Simulation summary

| formula | theory | remark | distance to the nearest Cu atom (at the easiest hop's saddle) [Å] | height above the clean surface's outermost atom (at the easiest hop's saddle) [Å] | Bader charge (at the easiest hop's saddle) [e] | magnitude of its Hirshfeld spin moment (at the easiest hop's saddle) [μB] |
|---|---|---|---|---|---|---|
| single Ru adatom on the Cu_0.75Ge_0.25 top layer of Cu(111) | r²SCAN+rVV10 | functionals disagree on its spin; the added element's arrangement is assumed | 2.38 | 1.68 | 0.13 | 2.51 |